DFT results

Formula	Symmetry	Method	Bader partial charge averaged over Ag sites [e]	Bader partial charge averaged over La sites [e]	Bader partial charge averaged over Y sites [e]	Bader partial charge averaged over S sites [e]
La2YAgS5	Cmc21	r2SCAN meta-GGA	0.32	1.93	2.01	-1.24